DFT results

1. Ti13Ta4O4N15 (0001) surface [P-3m1, #164]: r2SCAN γ_surf 0.04 J/m^2
2. CsInO2 (010) surface [Pna2_1, #33]: r2SCAN γ_surf 0.81 J/m^2
3. CaPdAl6 (001) surface [P4/mmm, #123]: r2SCAN γ_surf 1.12 J/m^2
4. BaScN3 (001) surface [Cmme, #67]: r2SCAN+rVV10 γ_surf 0.54 J/m^2